First-principles data

formula & case & functional & remark & C_Q (e²qQ/h) of ¹⁷O [MHz] \\
\hline
amorphous InGaZnO4 & O atom (bonded to 1 Ga and 3 Zn; 2.45 Å from the defect) at interstitial H (charge -1; as H on metal; nearest metals Zn at 1.7 Å, Zn at 1.8 Å, In at 2.2 Å, Zn at 2.5 Å and In at 3.2 Å) & LAK on r2SCAN geometries & such values missed their lab check; a learned potential made the glass; usually not the lowest form at this charge & -1.74 \\